zinc-blende BP (space group F-43m), biaxially strained by -1.2% in the (111) plane | PBEsol | elastic strain energy: 5.426 meV per atom | avg. in-plane stress (+ = tension): -5.745 GPa
TeS2 (space group C2), under 1 GPa | HSE06 | calculated energy band gap: 1.72 eV
Lu3Zn2Ga (space group P4/mmm) | PET-OMat-S (machine-learned potential) | c44: 53.99 GPa | Poisson's ratio (Voigt–Reuss–Hill average): 0.285 | polycrystalline longitudinal sound velocity: 3.389 km s⁻¹ | v_t (polycrystal): 1.859 km s⁻¹ | Debye temperature from elastic constants: 222.6 K
AlRuGa (space group Cmcm) | HSE06 | softest optical mode frequency at q = 0 (negative if unstable): 140.5 cm^-1
Na2InGaS4 (space group I-4) | PET-OMAD-S (machine-learned potential) | average volume per atom: 24.4 Å3/atom
ordered Sn0.5Ge0.5Se2 (space group C2) | HSE06 | softest optical mode frequency at q = 0 (negative if unstable): 48.42 cm^-1
Gd3AlC (space group Pm-3m) | r2SCAN (remark: without LO-TO splitting) | highest-frequency Γ mode without LO–TO splitting: 259 cm^-1
Ni4PdPt3 (space group I4/mmm) | PBEsol | net magnetization: 0.52 Bohr magnetons per atom